Calculated properties

Task: estimate the DFT-PBE result for alpha-quartz silicon dioxide(0001) (film thickness 5.5 Å).
Answer: EA 4.84 eV
Experimentally, SiO2 (amorphous) has an electron affinity of 0.9 eV (300 K, approximate).

Task: estimate the rev-vdW-DF2 result for a sheet of GeSb2Te4 (space group R3m) (1 layer) (remark: doubtful).
Answer: EA 4.94 eV

Task: estimate the DFT-PBEsol result for titania(010) (space group Pnma) (film thickness 5.6 Å).
Answer: EA 4.37 eV
In the lab, TiO2 (phase not stated) shows an electron affinity of 3.9 eV.

Task: estimate the HSE06@PBE result for a sheet of InGaSeTe (space group R3m) (1 layer) (remark: doubtful).
Answer: EA 4.43 eV

Task: estimate the DFT-r2SCAN result for ordered AlP0.25As0.5Sb0.25(010) (space group Cm) (film thickness 10.2 Å).
Answer: EA 4.54 eV

Q: What does RPBE give for wurtzite indium(III) nitride(11-20) (film thickness 7.1 Å)?
A: The EA is 4.58 eV.
Experiment gives InN (P63mc) an electron affinity of 5.8 eV.

Q: What does PBE+D3(BJ) give for an ultrathin sheet of yttrium(III) chloride (space group C2/m) (2-layer stack)?
A: The EA is 3.45 eV.

Task: estimate the DFT (LDA) result for AgTlTe(010) (space group Pnma) (film thickness 4.8 Å).
Answer: EA 3.47 eV

Q: What does rev-vdW-DF2 give for an ultrathin sheet of boron nitride (space group P-6m2) (number of layers: 1)?
A: The EA is 1.68 eV.
In experiments on BN (cubic, F-43m), the electron affinity is -0.3 eV.

Task: estimate the DFT-PBEsol result for a (110) slab of thorium orthosilicate (approx. thickness 13 Å, Se instead of the outermost O).
Answer: EA 3.90 eV

Task: estimate the DFT-PBEsol result for Sb2SeTe2(010) (space group C2/m) (film thickness 8.4 Å).
Answer: EA 4.29 eV

Q: What does PBE+D3(BJ) give for ordered Sr0.5Ca0.5F2(101) (space group P4/mmm) (film thickness 6.5 Å)?
A: The EA is 1.23 eV.

Q: What does HSE06@PBE give for an ultrathin sheet of 2H-tungsten telluride (number of layers: 1)?
A: The EA is 3.20 eV.

Task: estimate the PBEsol+D3(BJ) result for ordered In0.75Ga0.25N(010) (space group Cm) (film thickness 3.5 Å).
Answer: EA 4.06 eV

Q: What does DFT (LDA) give for AIS(11-20) (space group R-3m) (film thickness 7.6 Å)?
A: The EA is 4.20 eV.

Q: What does HSE06@PBE give for rutile-type zirconium dioxide(001) (film thickness 8.2 Å)?
A: The EA is 1.45 eV.
In the lab, ZrO2 (phase not stated) shows an electron affinity of 2.07 eV.

Task: estimate the DFT-PBE result for BiAlO3(001) (space group C2/m) (film thickness 13.5 Å).
Answer: EA 3.40 eV

Q: What does rev-vdW-DF2 give for ordered Cd0.5Zn0.5S(11-20) (space group P3m1) (film thickness 5.9 Å)?
A: The EA is 4.15 eV.

Task: estimate the PBE+D3 result for ordered In0.5Al0.5N(11-20) (space group P3m1) (film thickness 6.6 Å).
Answer: EA 4.24 eV

Task: estimate the DFT-PBE result for the (010) surface of Ca2SnO4 (space group Pbam) (4.8 Å film).
Answer: EA 2.24 eV

Task: estimate the DFT-PBE result for an ultrathin sheet of 1T-platinum diselenide (2-layer stack).
Answer: EA 4.58 eV

Q: What does DFT-r2SCAN give for RbAuS(100) (space group Cmcm) (film thickness 16.5 Å)?
A: The EA is 2.04 eV.

Q: What does DFT-r2SCAN give for MgIn2HfO6(11-20) (space group P-3m1) (film thickness 5.2 Å)?
A: The EA is 3.49 eV.

Task: estimate the DFT-PBEsol result for the (11-20) surface of MgSiO3 (space group R3c) (9.8 Å film).
Answer: EA 3.58 eV

Q: What does DFT-r2SCAN give for Sn2GeSTe2(11-20) (space group P3m1) (film thickness 8.4 Å)?
A: The EA is 3.95 eV.

Task: estimate the HSEsol result for an ultrathin sheet of palladium disulfide.
Answer: EA 4.14 eV

Task: estimate the HSE06@PBE result for zinc-blende cadmium telluride(110) (space group F-43m) (film thickness 9.3 Å).
Answer: EA 3.73 eV
As measured, CdTe (F-43m) has an electron affinity of 4.5 eV (300 K).

Q: What does HSE06@PBE give for a sheet of Al2SeS (space group P3m1) (2 layers)?
A: The EA is 3.78 eV.

Task: estimate the MS2 result for an ultrathin sheet of ordered W0.5Mo0.5S0.5Te1.5 (space group Pmc2_1) (number of layers: 1) (remark: doubtful).
Answer: EA 3.65 eV

Task: estimate the RPBE result for ordered Cd0.5Zn0.5Se(11-20) (space group R3m) (film thickness 16.8 Å).
Answer: EA 4.29 eV

Q: What does PBE+D3(BJ) give for a sheet of WMoS2Se2 (space group Cm) (1 layer)?
A: The EA is 3.78 eV.

Q: What does DFT-HSE06 give for the (111) facet of cuprite (copper(I) oxide) (film thickness 9.9 Å)?
A: The EA is 3.88 eV.
Experiment gives Cu2O (cuprite, Pn-3m) an electron affinity of 3.3 eV (approximate).